Calculated properties

| formula | symmetry | system | theory | Poisson's ratio (Hill) | speed of sound (longitudinal, polycrystalline) [km s⁻¹] | transverse sound velocity vt of the polycrystalline aggregate [km s⁻¹] | elastic Debye temperature θD [K] |
|---|---|---|---|---|---|---|---|
| TiBi | P213 | on the lattice of ZrBi | DFT (r2SCAN) | 0.342 | 2.876 | 1.409 | 162.1 |
| cubic NbIrSi | F4̄3m, cubic | on the lattice of NbIrGe | DFT (r2SCAN) | 0.298 | 5.591 | 2.999 | 381.3 |